Compound	Theory	Remark	Result
R-3m PtTe(0001) on P42/mmc PtS(101)	r2SCAN+rVV10	this method failed a lab check: work of separation	work of separation (WoS) 0.73 J/m2
InP(111)B deposited on Sb2Te3(0001)	r2SCAN+rVV10	-	work of separation (WoS) 0.39 J/m2; shortest interfacial contact distance 3.23 Å; interface dipole potential 0.31 eV
Fm-3m TiN(100) on Fd-3m Ge(100)	r2SCAN+rVV10	this method failed a lab check: work of separation	work of separation (WoS) 1.15 J/m2
Cr3C2(001) deposited on Ag(110)	r2SCAN+rVV10	-	work of separation (WoS) 2.64 J/m2; shortest interfacial contact distance 2.43 Å; contact potential difference Φ(film) − Φ(substrate) 0.53 eV